Computed values

| compound | space group | functional | shear modulus [GPa] | Young's modulus [GPa] |
|---|---|---|---|---|
| Li-La-Tl compound LiLaTl | P-6m2 | DFT (r2SCAN) | 18 | 48 |